{"compound": "α-Al2O3", "space_group": "R-3c", "system": "C on Al's site next to Mg on Al's site, charge -1, spin 1/2, about C1 symmetry, nucleus: Al with 6 O at 1.83 to 2.08 Å, 3.14 Å from the atom with the most spin", "method": "HSE", "²⁷Al quadrupolar coupling constant [MHz]": 4.50, "η_Q": 0.57, "net spin within the atom's Voronoi cell [electrons]": 0.006, "s-orbital spin population in the atom's PAW sphere [electrons]": 0.002, "l = 1 component of the spin population in the atom's PAW sphere [electrons]": 0.002, "d-orbital spin population in the atom's PAW sphere [electrons]": 0.001}
{"compound": "wurtzite AlN", "space_group": "P63mc", "system": "Ti on Al's site next to interstitial H, charge -1, spin 1/2, about Cs symmetry, nucleus: Al with 4 N at 1.86 to 1.90 Å, 3.13 Å from the atom with the most spin", "method": "HSE", "²⁷Al quadrupolar coupling constant [MHz]": -1.61, "η_Q": 0.50, "net spin within the atom's Voronoi cell [electrons]": 0.005, "s-orbital spin population in the atom's PAW sphere [electrons]": 0.002, "l = 1 component of the spin population in the atom's PAW sphere [electrons]": 0.001, "d-orbital spin population in the atom's PAW sphere [electrons]": 0.001}